With G0W0+BSE, we obtain for PbHfO₃ (space group Cm) a refractive index at 589 nm with excitons of 2.566.
Calculations on RaSrBr4 (space group R-3m) (+3% biaxial strain in the (0001) plane) with HSE06+BSE yield a refractive index at 589 nm with excitons of 1.952.
With HSE06+BSE, we obtain for Mg3ZnO4 (space group Cmmm) (at 4 GPa) a refractive index at 589 nm with excitons of 1.899.
Calculations on seifertite (SiO2) (space group Pbcn) with HSE06+BSE yield a refractive index at 589 nm with excitons of 1.795. In experiments on SiO2 (amorphous, fused silica glass), the refractive index is 1.458 (at 589 nm).
With HSE06+BSE, we obtain for Mg₄ZnO₅ (space group I4/m) (+1.5% biaxial strain in the (100) plane) a refractive index at 589 nm with excitons of 1.895.
Calculations on Mg₂ZnCdO₄ (space group I4̄) with HSE06+BSE yield a refractive index at 589 nm with excitons of 2.085.
Calculations on 2H-SiC (space group P63mc) (+1.5% shear strain between [1-100] and [0001]) with HSE06+BSE yield a refractive index at 589 nm with excitons of 2.697. Experiment gives unstrained SiC (2H, P63mc) a refractive index of 2.6686 (at 500 nm).
With HSE06+BSE, we obtain for CsKNa₂Se₂ (space group P4mm) (on the lattice of CsKNa2S2) a refractive index at 589 nm with excitons of 2.327.